- monoclinic Sr₉CaSi₆ [C2/m, monoclinic], scandium on the strontium site (4-fold site), substitution level 1/18: vdW-DF density of states within about 0.4 eV of the Fermi energy 0.379 states/eV per atom
- orthorhombic GeSiC₃ [Imm2, orthorhombic]: r2SCAN+SOC (remark: doubtful: the average over energy may be far from the value at the Fermi level itself, and can even change the other way) density of states within about 0.4 eV of the Fermi energy 0.081 states/eV per atom
- tetragonal NbCoAl₅ [P4/mmm, tetragonal], neutral aluminum vacancy (12-fold site), 28-site supercell: rVV10 density of states within about 0.4 eV of the Fermi energy 0.444 states/eV per atom
- cubic MnAl₁₂ [Im3̄, cubic], iron on the manganese site, substitution level 1/4: vdW-DF2 density of states within about 0.4 eV of the Fermi energy 0.337 states/eV per atom